Computed values

| crystal | case | functional | remark | result |
|---|---|---|---|---|
| amorphous indium gallium zinc oxide with an atomic ratio of In:Ga:Zn = 1:3:2 | O atom (bonded to 2 Ga and 2 Zn at 1.87 to 2.27 Å), quenched sample no. 2, free of defects | r2SCAN meta-GGA | such values missed their lab check; a learned potential made the glass; the sign means little, as η is near 1 | ¹⁷O quadrupole coupling constant (C_Q) 3.51 MHz; EFG tensor asymmetry 0.92 |
| amorphous indium gallium zinc oxide with an atomic ratio of In:Ga:Zn = 5:1:3 | O atom (bonded to 2 In, 1 Ga and 1 Zn at 1.85 to 2.23 Å), quenched sample no. 1, free of defects | r2SCAN with semicore states | such values missed their lab check; a learned potential made the glass | ¹⁷O quadrupole coupling constant (C_Q) 2.97 MHz |
| amorphous indium gallium zinc oxide with an atomic ratio of In:Ga:Zn = 5:1:6 | O atom (bonded to 1 In, 1 Ga and 2 Zn; 2.74 Å from the defect) at an O vacancy (charge 0; the missing O was bonded to 2 In and 2 Zn; nearest metals Zn at 1.7 Å, In at 1.8 Å, In at 2.0 Å, Zn at 2.4 Å and Zn at 3.1 Å) | r2SCAN meta-GGA | such values missed their lab check; a learned potential made the glass | ¹⁷O quadrupole coupling constant (C_Q) 2.68 MHz; EFG tensor asymmetry 0.62 |
| amorphous In-Ga oxide (In:Ga = 1:5) | O atom (bonded to 3 Ga at 1.81 to 1.98 Å) (the lower in coupling of 2 such), defect-free, quenched sample 2 | r2SCAN with semicore states | such values missed their lab check; a learned potential made the glass; the sign means little, as η is near 1 | ¹⁷O quadrupole coupling constant (C_Q) -3.84 MHz |
| amorphous InGaZnO4 | O atom (bonded to 1 In and 2 Ga; 2.99 Å from the defect) at an O vacancy (charge +2; the missing O was bonded to 1 Ga and 3 Zn; nearest metals Zn at 2.1 Å, Zn at 2.6 Å, Zn at 2.7 Å, Ga at 2.9 Å and In at 3.5 Å) | HSE06 on r2SCAN geometries | such values missed their lab check; a learned potential made the glass | ¹⁷O quadrupole coupling constant (C_Q) 5.98 MHz |
| amorphous In-Zn oxide (In:Zn = 1:5) | O atom (bonded to 2 In and 2 Zn at 1.97 to 2.23 Å), defect-free, quenched sample 1 | r2SCAN meta-GGA | such values missed their lab check; a learned potential made the glass | ¹⁷O quadrupole coupling constant (C_Q) -1.66 MHz; EFG tensor asymmetry 0.85 |
| amorphous indium gallium zinc oxide with an atomic ratio of In:Ga:Zn = 1:1:2 | O atom (bonded to 1 In and 3 Zn at 1.95 to 2.12 Å), quenched sample no. 3, free of defects | r2SCAN meta-GGA | such values missed their lab check; a learned potential made the glass | ¹⁷O quadrupole coupling constant (C_Q) 1.17 MHz; EFG tensor asymmetry 0.64 |
| amorphous In-Ga oxide (In:Ga = 1:1) | O atom (bonded to 2 In and 1 Ga; 3.32 Å from the defect) at an O vacancy (charge +2; the missing O was bonded to 4 In; nearest metals In at 2.1 Å, In at 2.2 Å, In at 2.5 Å, In at 2.7 Å and Ga at 3.7 Å) | HSE06 on r2SCAN geometries | such values missed their lab check; a learned potential made the glass | ¹⁷O quadrupole coupling constant (C_Q) 4.82 MHz |